Relaxed structures from a DFT study of Fe on Nb's site at the 1/2⟨111⟩ edge dislocation in Nb (Im-3m)

They can include metastable forms and reference structures, such as a clean host or a free molecule. Learned potentials proposed many of the starting structures, and made any amorphous part.

The defect in the dipole's cell (FeNb413, net moment 0.9 μB), relaxed in PBEsol with the first 225 atoms held:
414
Lattice="32.6508 0 0 0.5205 27.8185 -2.6723 0 0 8.0168" pbc="T T T"
Nb 3.41 17.716 -1.375
Nb 6.192 17.789 -1.361
Nb 11.879 22.409 -1.353
Nb 11.954 26.943 -1.353
Nb 9.033 27.004 -1.351
Nb 8.995 17.804 -1.336
Nb 11.789 17.762 -1.32
Nb 6.155 22.422 -1.344
Nb 9.017 22.437 -1.348
Nb 3.171 26.859 -1.346
Nb 6.121 26.969 -1.348
Nb 3.302 5.685 -0.053
Nb 6.39 5.885 -0.086
Nb 3.584 1.307 -0.032
Nb 12.477 1.31 0.004
Nb 6.557 1.438 -0.029
Nb 9.505 1.443 -0.002
Nb 21.5 5.403 -0.008
Nb 27.224 5.407 -0.016
Nb 18.624 5.462 0.002
Nb 30.104 5.469 -0.021
Nb 0.351 5.561 -0.037
Nb 15.724 5.557 0.021
Nb 12.765 5.692 0.037
Nb 21.573 10.046 -0.038
Nb 24.371 10.016 -0.019
Nb 27.172 10.042 0.006
Nb 18.805 10.137 -0.041
Nb 29.946 10.129 0.016
Nb 16.091 10.279 -0.03
Nb 32.67 10.267 0.012
Nb 2.693 10.448 0
Nb 13.425 10.468 -0.014
Nb 5.356 10.669 -0.003
Nb 10.761 10.688 -0.009
Nb 8.059 10.792 -0.005
Nb 2.559 15.285 -0.034
Nb 13.566 15.306 0.016
Nb 5.293 15.411 -0.029
Nb 10.831 15.423 0.014
Nb 8.061 15.461 -0.008
Nb 5.227 20.105 -0.019
Nb 8.063 20.132 -0.009
Nb 10.899 20.116 -0.001
Nb 13.72 20.061 -0.001
Nb 5.172 24.683 -0.001
Nb 8.065 24.728 -0.011
Nb 10.952 24.707 -0.021
Nb 9.659 5.895 0.06
Nb 4.67 8.166 1.25
Nb 7.227 8.385 1.241
Nb 32.135 3.3 1.299
Nb 2.482 3.455 1.286
Nb 5.515 3.633 1.29
Nb 8.533 3.694 1.328
Nb 20.587 7.726 1.312
Nb 23.418 7.691 1.316
Nb 26.255 7.699 1.328
Nb 29.085 7.746 1.334
Nb 17.778 7.8 1.318
Nb 31.895 7.833 1.331
Nb 15.009 7.916 1.344
Nb 2.006 7.959 1.305
Nb 17.977 12.588 1.302
Nb 31.684 12.628 1.341
Nb 1.711 12.812 1.332
Nb 15.299 12.77 1.318
Nb 4.395 12.996 1.317
Nb 12.624 12.958 1.338
Nb 7.131 13.103 1.322
Nb 9.905 13.091 1.343
Nb 4.333 17.747 1.3
Nb 7.125 17.8 1.319
Nb 9.928 17.796 1.343
Nb 4.239 22.39 1.33
Nb 7.11 22.431 1.327
Nb 9.97 22.432 1.323
Nb 12.837 22.391 1.317
Nb 4.16 26.903 1.324
Nb 12.938 26.906 1.319
Nb 7.095 26.991 1.324
Nb 10.002 26.994 1.32
Nb 14.587 3.4 1.363
Nb 11.556 3.588 1.361
Nb 12.324 8.103 1.392
Nb 9.76 8.363 1.449
Nb 12.713 17.734 1.354
Nb 1.583 1.199 2.643
Nb 4.579 1.356 2.639
Nb 7.54 1.46 2.65
Nb 31.067 5.497 2.647
Nb 1.327 5.598 2.631
Nb 4.307 5.744 2.611
Nb 7.445 5.911 2.619
Nb 22.504 10.029 2.639
Nb 19.723 10.1 2.63
Nb 16.988 10.227 2.637
Nb 3.465 15.334 2.638
Nb 6.213 15.436 2.649
Nb 11.918 24.685 2.648
Nb 13.477 1.254 2.675
Nb 10.491 1.409 2.674
Nb 19.585 5.438 2.669
Nb 28.182 5.424 2.655
Nb 16.697 5.521 2.687
Nb 13.761 5.641 2.702
Nb 10.708 5.841 2.738
Nb 25.306 10.019 2.662
Nb 28.101 10.064 2.683
Nb 30.86 10.171 2.688
Nb 0.913 10.322 2.68
Nb 14.311 10.4 2.653
Nb 3.578 10.52 2.668
Nb 11.655 10.622 2.663
Nb 6.257 10.727 2.669
Nb 8.96 10.781 2.669
Nb 14.467 15.253 2.684
Nb 11.748 15.392 2.689
Nb 8.987 15.458 2.673
Nb 6.172 20.118 2.656
Nb 9.008 20.131 2.667
Nb 11.842 20.102 2.672
Nb 6.139 24.705 2.668
Nb 9.026 24.729 2.659
Nb 5.519 8.267 3.889
Nb 0.478 3.348 3.967
Nb 15.587 3.345 4.031
Nb 3.492 3.516 3.958
Nb 12.568 3.525 4.036
Nb 6.523 3.672 3.973
Nb 9.539 3.677 4.014
Nb 21.529 7.71 3.985
Nb 24.364 7.689 3.992
Nb 27.2 7.711 4.003
Nb 18.711 7.77 3.987
Nb 30.025 7.771 4.008
Nb 0.172 7.871 3.996
Nb 15.926 7.873 4.006
Nb 2.905 8.016 3.965
Nb 13.208 8.029 4.043
Nb 8.07 8.384 3.988
Nb 16.19 12.708 3.986
Nb 32.579 12.689 4.011
Nb 2.602 12.876 4
Nb 13.518 12.897 4.004
Nb 5.299 13.046 3.986
Nb 8.057 13.111 4.001
Nb 10.819 13.059 4.019
Nb 13.632 17.699 4.026
Nb 5.261 17.772 3.977
Nb 8.06 17.805 4
Nb 10.86 17.782 4.021
Nb 5.198 22.408 4.001
Nb 8.063 22.436 3.999
Nb 10.923 22.423 3.994
Nb 5.144 26.94 3.997
Nb 13.928 26.86 3.991
Nb 8.065 27.003 3.995
Nb 10.976 26.972 3.992
Nb 10.613 8.295 4.126
Nb 14.479 1.197 5.348
Nb 2.585 1.254 5.315
Nb 5.571 1.402 5.312
Nb 11.483 1.362 5.349
Nb 8.523 1.462 5.334
Nb 20.543 5.418 5.339
Nb 29.142 5.445 5.326
Nb 32.032 5.528 5.313
Nb 2.31 5.639 5.299
Nb 5.342 5.82 5.266
Nb 23.437 10.02 5.318
Nb 26.24 10.027 5.343
Nb 20.645 10.069 5.304
Nb 17.893 10.18 5.306
Nb 15.199 10.337 5.321
Nb 1.804 10.383 5.349
Nb 12.541 10.544 5.335
Nb 4.464 10.599 5.34
Nb 9.86 10.743 5.339
Nb 7.158 10.771 5.339
Nb 1.658 15.23 5.313
Nb 4.376 15.377 5.312
Nb 7.136 15.454 5.328
Nb 4.285 20.088 5.324
Nb 7.117 20.128 5.332
Nb 9.954 20.126 5.343
Nb 12.782 20.083 5.344
Nb 4.203 24.656 5.346
Nb 7.102 24.72 5.337
Nb 9.988 24.722 5.328
Nb 12.888 24.658 5.317
Nb 17.661 5.49 5.352
Nb 14.746 5.596 5.37
Nb 11.752 5.76 5.393
Nb 8.58 5.912 5.356
Nb 29.026 10.093 5.359
Nb 31.768 10.217 5.36
Nb 15.363 15.196 5.351
Nb 9.91 15.445 5.353
Nb 12.66 15.353 5.362
Nb 1.477 3.4 6.634
Nb 4.504 3.579 6.631
Nb 3.794 8.084 6.621
Nb 6.368 8.347 6.551
Nb 16.581 3.294 6.699
Nb 13.58 3.459 6.709
Nb 10.547 3.64 6.699
Nb 7.53 3.692 6.659
Nb 19.647 7.746 6.658
Nb 22.473 7.699 6.658
Nb 25.31 7.691 6.669
Nb 28.143 7.726 6.677
Nb 16.848 7.834 6.669
Nb 30.961 7.8 6.679
Nb 1.093 7.912 6.66
Nb 14.101 7.968 6.701
Nb 8.903 8.386 6.742
Nb 17.082 12.647 6.652
Nb 0.82 12.751 6.68
Nb 14.409 12.833 6.669
Nb 3.497 12.938 6.667
Nb 11.725 13.014 6.689
Nb 6.211 13.083 6.66
Nb 8.982 13.107 6.681
Nb 11.458 8.194 6.768
Nb 22.593 17.111 -1.361
Nb 27.97 17.19 -1.352
Nb 19.914 17.301 -1.357
Nb 30.642 17.412 -1.354
Nb 0.675 17.586 -1.37
Nb 23.8 21.966 -1.378
Nb 20.672 22.073 -1.423
Nb 17.682 22.238 -1.393
Nb 14.762 22.342 -1.369
Nb 23.899 26.358 -1.352
Nb 20.933 26.477 -1.374
Nb 17.932 26.642 -1.367
Nb 14.927 26.807 -1.358
Nb 25.277 17.106 -1.345
Nb 17.247 17.502 -1.34
Nb 14.548 17.659 -1.322
Nb 30.074 22.159 -1.287
Nb 33.028 22.281 -1.318
Nb 3.276 22.369 -1.338
Nb 26.836 26.395 -1.33
Nb 29.811 26.539 -1.324
Nb 32.82 26.704 -1.333
Nb 26.994 21.949 -1.236
Nb 21.843 19.536 -0.158
Nb 19.24 19.812 -0.068
Nb 19.849 24.306 -0.064
Nb 16.833 24.491 -0.052
Nb 24.354 0.814 -0.011
Nb 21.441 0.859 -0.005
Nb 27.269 0.869 -0.016
Nb 18.485 0.974 -0.005
Nb 30.229 0.986 -0.016
Nb 0.579 1.143 -0.027
Nb 15.483 1.139 0.002
Nb 24.361 5.384 -0.013
Nb 24.382 14.746 -0.016
Nb 21.633 14.786 -0.031
Nb 27.127 14.779 -0.007
Nb 18.934 14.946 -0.02
Nb 29.836 14.919 -0.008
Nb 16.256 15.133 -0.001
Nb 32.518 15.109 -0.024
Nb 24.408 19.631 0.003
Nb 29.542 19.772 0.049
Nb 32.261 19.935 0
Nb 2.404 20.042 -0.02
Nb 16.514 19.961 -0.023
Nb 25.848 24.076 0.046
Nb 22.859 24.158 -0.049
Nb 28.886 24.255 0.041
Nb 31.916 24.446 0.028
Nb 2.244 24.589 0.01
Nb 13.866 24.626 -0.034
Nb 26.964 19.497 0.121
Nb 21.754 21.972 1.216
Nb 20.503 3.141 1.341
Nb 23.396 3.093 1.329
Nb 26.283 3.107 1.317
Nb 29.189 3.183 1.308
Nb 20.696 12.445 1.296
Nb 23.453 12.378 1.312
Nb 26.216 12.389 1.33
Nb 28.968 12.473 1.345
Nb 23.494 17.11 1.308
Nb 26.173 17.132 1.328
Nb 20.8 17.218 1.318
Nb 28.865 17.259 1.321
Nb 18.136 17.441 1.326
Nb 31.536 17.473 1.314
Nb 1.58 17.634 1.298
Nb 15.455 17.61 1.347
Fe 24.903 22.085 1.324
Nb 18.662 22.19 1.268
Nb 1.351 22.315 1.347
Nb 15.724 22.312 1.294
Nb 24.873 26.342 1.327
Nb 21.933 26.406 1.311
Nb 27.817 26.423 1.341
Nb 18.942 26.577 1.306
Nb 30.809 26.592 1.343
Nb 1.17 26.758 1.334
Nb 15.929 26.753 1.312
Nb 17.571 3.247 1.35
Nb 28.008 22.006 1.421
Nb 31.073 22.203 1.37
Nb 22.692 19.453 2.524
Nb 22.545 14.758 2.647
Nb 19.828 14.882 2.646
Nb 0.762 15.169 2.645
Nb 20.129 19.738 2.581
Nb 17.433 19.918 2.636
Nb 23.907 24.06 2.602
Nb 20.866 24.233 2.604
Nb 17.83 24.433 2.613
Nb 14.846 24.586 2.634
Nb 22.419 0.826 2.667
Nb 25.326 0.816 2.656
Nb 19.476 0.926 2.668
Nb 28.25 0.895 2.657
Nb 31.226 1.036 2.654
Nb 16.486 1.082 2.672
Nb 22.454 5.391 2.663
Nb 25.314 5.386 2.658
Nb 25.295 14.749 2.658
Nb 28.036 14.814 2.67
Nb 30.731 14.983 2.659
Nb 17.148 15.072 2.666
Nb 25.237 19.633 2.67
Nb 30.44 19.838 2.701
Nb 0.535 19.974 2.663
Nb 14.655 20.034 2.666
Nb 3.343 20.069 2.652
Nb 26.893 24.171 2.7
Nb 29.902 24.328 2.708
Nb 32.911 24.5 2.694
Nb 3.225 24.626 2.678
Nb 27.817 19.573 2.787
Nb 22.768 21.923 3.88
Nb 19.664 22.14 3.925
Nb 21.469 3.116 4.008
Nb 24.356 3.086 3.996
Nb 27.245 3.124 3.985
Nb 18.555 3.205 4.018
Nb 30.163 3.214 3.979
Nb 21.612 12.411 3.972
Nb 24.373 12.372 3.991
Nb 27.136 12.407 4.008
Nb 18.88 12.535 3.97
Nb 29.878 12.517 4.017
Nb 24.391 17.096 3.983
Nb 27.073 17.141 3.998
Nb 21.697 17.152 3.99
Nb 29.753 17.34 3.997
Nb 19.025 17.375 3.994
Nb 32.429 17.532 3.981
Nb 16.354 17.559 4.012
Nb 2.49 17.679 3.969
Nb 25.991 21.968 4.03
Nb 32.048 22.247 4.032
Nb 2.312 22.344 4.012
Nb 16.7 22.276 3.957
Nb 13.799 22.369 3.983
Nb 22.912 26.381 3.982
Nb 25.846 26.363 4.006
Nb 19.94 26.523 3.974
Nb 28.816 26.494 4.025
Nb 16.931 26.696 3.98
Nb 31.818 26.653 4.016
Nb 2.171 26.809 4.003
Nb 29.077 22.098 4.058
Nb 23.566 19.477 5.243
Nb 20.998 19.655 5.218
Nb 23.383 0.811 5.34
Nb 26.291 0.833 5.33
Nb 20.462 0.882 5.34
Nb 29.237 0.938 5.328
Nb 17.487 1.026 5.341
Nb 32.228 1.089 5.321
Nb 23.407 5.385 5.333
Nb 26.268 5.394 5.328
Nb 23.464 14.741 5.326
Nb 20.727 14.825 5.313
Nb 26.212 14.754 5.331
Nb 28.939 14.858 5.341
Nb 18.041 15.011 5.332
Nb 31.624 15.049 5.325
Nb 18.343 19.871 5.293
Nb 1.465 20.012 5.329
Nb 15.588 20.001 5.33
Nb 24.876 24.123 5.332
Nb 21.879 24.186 5.276
Nb 18.843 24.377 5.28
Nb 15.838 24.54 5.299
Nb 26.082 19.494 5.434
Nb 28.658 19.698 5.423
Nb 31.342 19.893 5.359
Nb 27.874 24.206 5.389
Nb 30.906 24.395 5.38
Nb 1.254 24.546 5.36
Nb 31.146 3.255 6.647
Nb 19.785 12.485 6.641
Nb 22.431 3.102 6.676
Nb 25.317 3.096 6.664
Nb 28.213 3.15 6.654
Nb 19.528 3.174 6.688
Nb 22.533 12.39 6.65
Nb 25.297 12.376 6.669
Nb 28.054 12.435 6.686
Nb 30.782 12.571 6.689

The defect in the dipole's cell (FeNb413), relaxed in PBEsol with the first 230 atoms held:
414
Lattice="32.6508 0 0 0.5205 27.8185 -2.6723 0 0 8.0168" pbc="T T T"
Nb 25.284 17.039 -1.354
Nb 22.582 17.095 -1.353
Nb 23.793 21.912 -1.389
Nb 20.648 22.086 -1.402
Nb 17.668 22.239 -1.383
Nb 23.89 26.363 -1.35
Nb 20.927 26.477 -1.362
Nb 17.927 26.644 -1.361
Nb 14.924 26.809 -1.356
Nb 19.906 17.304 -1.349
Nb 17.246 17.505 -1.334
Nb 26.84 26.405 -1.327
Nb 3.302 5.685 -0.053
Nb 6.39 5.885 -0.086
Nb 21.847 19.557 -0.133
Nb 19.237 19.814 -0.052
Nb 19.835 24.319 -0.05
Nb 24.354 0.816 -0.009
Nb 21.44 0.858 -0.006
Nb 27.271 0.87 -0.011
Nb 18.482 0.978 -0.004
Nb 15.481 1.141 0.003
Nb 12.477 1.31 0.004
Nb 21.5 5.403 -0.008
Nb 24.36 5.384 -0.013
Nb 27.224 5.407 -0.016
Nb 18.624 5.462 0.002
Nb 30.104 5.469 -0.021
Nb 0.351 5.561 -0.037
Nb 15.724 5.557 0.021
Nb 12.765 5.692 0.037
Nb 21.573 10.046 -0.038
Nb 24.371 10.016 -0.019
Nb 27.172 10.042 0.006
Nb 18.805 10.137 -0.041
Nb 29.946 10.129 0.016
Nb 16.091 10.279 -0.03
Nb 13.425 10.468 -0.014
Nb 24.377 14.71 -0.019
Nb 21.621 14.776 -0.034
Nb 27.14 14.761 -0.001
Nb 18.927 14.946 -0.017
Nb 16.256 15.135 0.001
Nb 24.396 19.438 -0.031
Nb 25.882 24.14 0.009
Nb 22.866 24.154 -0.032
Nb 16.822 24.494 -0.044
Nb 9.659 5.895 0.06
Nb 4.67 8.166 1.25
Nb 7.227 8.385 1.241
Nb 20.5 3.145 1.339
Nb 23.394 3.094 1.328
Nb 26.281 3.11 1.319
Nb 17.57 3.249 1.349
Nb 29.187 3.184 1.31
Nb 32.135 3.3 1.299
Nb 2.482 3.455 1.286
Nb 5.515 3.633 1.29
Nb 8.533 3.694 1.328
Nb 20.587 7.726 1.312
Nb 23.418 7.691 1.316
Nb 26.255 7.699 1.328
Nb 29.085 7.746 1.334
Nb 17.778 7.8 1.318
Nb 31.895 7.833 1.331
Nb 15.009 7.916 1.344
Nb 2.006 7.959 1.305
Nb 20.691 12.442 1.295
Nb 23.449 12.367 1.309
Nb 26.223 12.377 1.333
Nb 28.975 12.471 1.346
Nb 17.977 12.588 1.302
Nb 15.299 12.77 1.318
Nb 23.482 17.05 1.316
Nb 26.185 17.077 1.317
Nb 20.791 17.225 1.321
Nb 18.135 17.444 1.333
Nb 24.929 21.908 1.348
Nb 21.684 22.006 1.252
Nb 18.651 22.197 1.285
Nb 21.92 26.427 1.311
Nb 24.873 26.358 1.333
Nb 27.831 26.449 1.347
Nb 18.929 26.586 1.311
Nb 15.924 26.755 1.314
Nb 14.587 3.4 1.363
Nb 11.556 3.588 1.361
Nb 12.324 8.103 1.392
Nb 9.76 8.363 1.449
Nb 22.695 19.476 2.53
Nb 31.067 5.497 2.647
Nb 1.327 5.598 2.631
Nb 4.307 5.744 2.611
Nb 7.445 5.911 2.619
Nb 22.504 10.029 2.639
Nb 19.723 10.1 2.63
Nb 16.988 10.227 2.637
Nb 22.532 14.739 2.639
Nb 19.82 14.884 2.649
Nb 20.125 19.745 2.602
Nb 17.428 19.921 2.644
Nb 20.848 24.253 2.623
Nb 17.82 24.44 2.623
Nb 22.415 0.834 2.666
Nb 25.322 0.824 2.663
Nb 19.474 0.93 2.667
Nb 28.252 0.904 2.662
Nb 16.484 1.085 2.673
Nb 13.477 1.254 2.675
Nb 19.585 5.438 2.669
Nb 22.454 5.392 2.662
Nb 25.314 5.388 2.658
Nb 28.182 5.424 2.655
Nb 16.697 5.521 2.687
Nb 13.761 5.641 2.702
Nb 10.708 5.841 2.738
Nb 25.306 10.019 2.662
Nb 28.101 10.064 2.683
Nb 30.86 10.171 2.688
Nb 14.311 10.4 2.653
Nb 11.655 10.622 2.663
Nb 25.303 14.714 2.66
Nb 17.146 15.073 2.667
Nb 25.23 19.433 2.723
Nb 23.873 24.131 2.653
Nb 26.89 24.174 2.693
Nb 5.519 8.267 3.889
Nb 22.733 21.94 3.919
Nb 21.468 3.121 4.008
Nb 24.356 3.092 3.997
Nb 27.246 3.13 3.988
Nb 18.552 3.208 4.018
Nb 30.165 3.218 3.98
Nb 0.478 3.348 3.967
Nb 15.587 3.345 4.031
Nb 12.568 3.525 4.036
Nb 6.523 3.672 3.973
Nb 9.539 3.677 4.014
Nb 21.529 7.71 3.985
Nb 24.364 7.689 3.992
Nb 27.2 7.711 4.003
Nb 18.711 7.77 3.987
Nb 30.025 7.771 4.008
Nb 0.172 7.871 3.996
Nb 15.926 7.873 4.006
Nb 2.905 8.016 3.965
Nb 13.208 8.029 4.043
Nb 8.07 8.384 3.988
Nb 21.606 12.408 3.969
Nb 24.373 12.36 3.989
Nb 27.144 12.4 4.012
Nb 18.876 12.534 3.97
Nb 16.19 12.708 3.986
Nb 24.383 17.029 3.989
Nb 21.682 17.154 3.994
Nb 19.022 17.378 4
Nb 16.354 17.561 4.016
Nb 19.643 22.148 3.95
Nb 16.693 22.278 3.967
Nb 22.907 26.388 3.986
Nb 25.856 26.374 4.014
Nb 19.931 26.53 3.982
Nb 16.925 26.699 3.984
Nb 10.613 8.295 4.126
Nb 26.003 21.923 4.066
Nb 23.555 19.439 5.239
Nb 20.999 19.66 5.246
Nb 23.385 0.819 5.338
Nb 26.294 0.843 5.334
Nb 20.46 0.89 5.339
Nb 29.24 0.946 5.333
Nb 17.484 1.03 5.343
Nb 14.479 1.197 5.348
Nb 20.543 5.418 5.339
Nb 23.407 5.386 5.333
Nb 26.268 5.395 5.329
Nb 29.142 5.445 5.326
Nb 32.032 5.528 5.313
Nb 2.31 5.639 5.299
Nb 5.342 5.82 5.266
Nb 23.437 10.02 5.318
Nb 26.24 10.027 5.343
Nb 20.645 10.069 5.304
Nb 17.893 10.18 5.306
Nb 15.199 10.337 5.321
Nb 12.541 10.544 5.335
Nb 23.452 14.719 5.317
Nb 26.226 14.729 5.34
Nb 20.717 14.826 5.315
Nb 18.036 15.011 5.334
Nb 18.34 19.873 5.304
Nb 24.876 24.126 5.34
Nb 21.859 24.197 5.301
Nb 18.825 24.383 5.294
Nb 15.83 24.543 5.306
Nb 17.661 5.49 5.352
Nb 14.746 5.596 5.37
Nb 11.752 5.76 5.393
Nb 8.58 5.912 5.356
Nb 29.026 10.093 5.359
Nb 31.768 10.217 5.36
Nb 26.088 19.455 5.444
Nb 31.147 3.257 6.648
Nb 1.477 3.4 6.634
Nb 3.794 8.084 6.621
Nb 6.368 8.347 6.551
Nb 22.526 12.383 6.646
Nb 19.78 12.485 6.64
Nb 22.432 3.104 6.676
Nb 25.318 3.097 6.667
Nb 19.529 3.174 6.687
Nb 28.215 3.155 6.657
Nb 16.581 3.294 6.699
Nb 13.58 3.459 6.709
Nb 10.547 3.64 6.699
Nb 7.53 3.692 6.659
Nb 19.647 7.746 6.658
Nb 22.473 7.699 6.658
Nb 25.31 7.691 6.669
Nb 28.143 7.726 6.677
Nb 16.848 7.834 6.669
Nb 30.961 7.8 6.679
Nb 1.093 7.912 6.66
Nb 14.101 7.968 6.701
Nb 8.903 8.386 6.742
Nb 25.299 12.364 6.67
Nb 28.062 12.431 6.688
Nb 17.082 12.647 6.652
Nb 14.409 12.833 6.669
Nb 11.458 8.194 6.768
Nb 27.983 17.199 -1.358
Nb 30.645 17.422 -1.37
Nb 0.688 17.601 -1.375
Nb 3.421 17.729 -1.375
Nb 14.755 22.343 -1.362
Nb 11.948 26.938 -1.354
Nb 6.121 26.957 -1.352
Nb 9.025 26.993 -1.354
Nb 14.544 17.66 -1.317
Nb 8.98 17.813 -1.327
Nb 11.783 17.77 -1.313
Nb 6.163 17.859 -1.321
Nb 27.056 21.978 -1.278
Nb 30.114 22.167 -1.317
Nb 3.296 22.341 -1.343
Nb 6.124 22.339 -1.304
Nb 33.063 22.266 -1.328
Nb 8.994 22.42 -1.339
Nb 11.868 22.403 -1.346
Nb 29.828 26.546 -1.328
Nb 32.835 26.704 -1.332
Nb 3.178 26.846 -1.345
Nb 30.235 0.991 -0.013
Nb 0.586 1.142 -0.025
Nb 3.587 1.303 -0.03
Nb 6.558 1.434 -0.032
Nb 9.503 1.441 -0.004
Nb 32.671 10.27 0.013
Nb 2.695 10.453 0.001
Nb 5.356 10.675 -0.002
Nb 10.759 10.691 -0.009
Nb 8.057 10.797 -0.006
Nb 29.845 14.927 -0.015
Nb 32.524 15.123 -0.029
Nb 2.568 15.306 -0.032
Nb 13.562 15.31 0.017
Nb 5.292 15.432 -0.026
Nb 10.821 15.435 0.017
Nb 8.048 15.483 -0.009
Nb 29.544 19.787 0.019
Nb 32.276 19.936 -0.018
Nb 2.49 20.032 -0.028
Nb 16.508 19.963 -0.016
Fe 5.225 20.098 -0.02
Nb 7.981 20.123 -0.002
Nb 10.884 20.115 0.009
Nb 13.715 20.063 0.003
Nb 28.92 24.283 0.027
Nb 31.949 24.447 0.019
Nb 2.272 24.568 0.009
Nb 13.856 24.624 -0.03
Nb 5.171 24.659 -0.002
Nb 8.043 24.702 -0.013
Nb 10.934 24.695 -0.019
Nb 26.943 19.525 0.101
Nb 31.686 12.634 1.341
Nb 1.715 12.823 1.332
Nb 4.395 13.009 1.32
Nb 12.621 12.962 1.338
Nb 7.129 13.117 1.321
Nb 9.902 13.095 1.341
Nb 28.871 17.278 1.314
Nb 31.535 17.487 1.298
Nb 1.591 17.643 1.289
Nb 4.357 17.813 1.267
Nb 7.11 17.816 1.322
Nb 9.909 17.809 1.345
Nb 1.377 22.298 1.331
Nb 4.268 22.312 1.289
Nb 15.719 22.312 1.303
Nb 7.092 22.405 1.329
Nb 9.946 22.416 1.325
Nb 12.825 22.389 1.323
Nb 30.83 26.6 1.343
Nb 1.187 26.754 1.335
Nb 4.163 26.892 1.327
Nb 12.931 26.901 1.318
Nb 7.09 26.976 1.321
Nb 9.995 26.987 1.317
Nb 15.452 17.613 1.35
Nb 12.706 17.738 1.36
Nb 28.1 22.056 1.375
Nb 31.101 22.204 1.351
Nb 1.586 1.194 2.645
Nb 4.58 1.35 2.638
Nb 7.537 1.455 2.648
Nb 0.766 15.18 2.64
Nb 3.469 15.353 2.641
Nb 6.206 15.459 2.647
Nb 0.559 19.971 2.635
Nb 3.358 20.059 2.635
Nb 6.137 20.111 2.6
Nb 14.837 24.586 2.639
Nb 31.234 1.037 2.654
Nb 10.488 1.404 2.674
Nb 0.914 10.325 2.681
Nb 3.579 10.527 2.67
Nb 6.256 10.731 2.668
Nb 8.959 10.785 2.667
Nb 28.049 14.809 2.668
Nb 30.738 14.993 2.651
Nb 14.463 15.256 2.685
Nb 11.742 15.399 2.693
Nb 8.983 15.465 2.679
Nb 27.786 19.627 2.742
Nb 30.441 19.848 2.677
Nb 14.648 20.035 2.673
Nb 8.994 20.128 2.666
Nb 11.833 20.103 2.678
Nb 29.934 24.344 2.698
Nb 32.943 24.499 2.685
Nb 3.24 24.608 2.676
Nb 6.128 24.68 2.663
Nb 9.014 24.724 2.664
Nb 11.908 24.681 2.651
Nb 3.493 3.514 3.957
Nb 29.885 12.52 4.018
Nb 32.582 12.695 4.011
Nb 2.604 12.883 4.001
Nb 13.516 12.899 4.004
Nb 5.3 13.059 3.987
Nb 8.055 13.118 4.001
Nb 10.815 13.065 4.018
Nb 27.09 17.133 3.986
Nb 29.758 17.355 3.981
Nb 32.436 17.545 3.968
Nb 2.51 17.696 3.961
Nb 13.627 17.703 4.031
Nb 5.259 17.785 3.979
Nb 8.035 17.823 4.011
Nb 10.843 17.791 4.027
Nb 29.117 22.119 4.035
Nb 32.09 22.242 4.018
Nb 2.346 22.322 3.997
Nb 5.196 22.385 4
Nb 8.032 22.414 4.008
Nb 10.9 22.417 4
Nb 13.788 22.368 3.99
Nb 28.828 26.496 4.018
Nb 31.833 26.653 4.013
Nb 2.184 26.806 4.002
Nb 5.145 26.931 3.996
Nb 13.924 26.858 3.991
Nb 8.058 26.997 3.994
Nb 10.968 26.967 3.991
Nb 32.232 1.092 5.323
Nb 2.587 1.249 5.316
Nb 5.571 1.399 5.31
Nb 11.48 1.359 5.347
Nb 8.52 1.458 5.331
Nb 4.465 10.603 5.341
Nb 9.859 10.745 5.338
Nb 7.157 10.777 5.337
Nb 28.95 14.865 5.335
Nb 31.629 15.057 5.319
Nb 1.659 15.239 5.308
Nb 4.382 15.399 5.318
Nb 7.132 15.473 5.33
Nb 31.351 19.896 5.339
Nb 1.483 20.005 5.325
Nb 15.583 20.002 5.338
Nb 7.1 20.121 5.346
Nb 4.212 24.633 5.35
Nb 7.089 24.698 5.337
Nb 9.972 24.714 5.331
Nb 12.878 24.654 5.319
Nb 1.806 10.386 5.35
Nb 15.361 15.197 5.351
Nb 12.654 15.359 5.364
Nb 9.902 15.454 5.357
Nb 28.657 19.715 5.383
Nb 4.316 20.08 5.378
Nb 9.929 20.124 5.363
Nb 12.773 20.085 5.351
Nb 27.906 24.223 5.37
Nb 30.941 24.4 5.367
Nb 1.277 24.547 5.35
Nb 4.505 3.577 6.63
Nb 30.788 12.575 6.689
Nb 0.822 12.756 6.681
Nb 3.499 12.953 6.668
Nb 11.722 13.018 6.689
Nb 6.212 13.096 6.66
Nb 8.978 13.117 6.68
